Task: estimate the vdW-DF-cx result for a sheet of HfTaSe4 (space group P2/m) (1 layer).
Answer: cleavage energy 0.39 J/m2

Task: estimate the PBE+D3(BJ) result for a freestanding sheet of TaSnSe₄ (space group P2/m) (layer count 1).
Answer: cleavage energy 0.44 J/m2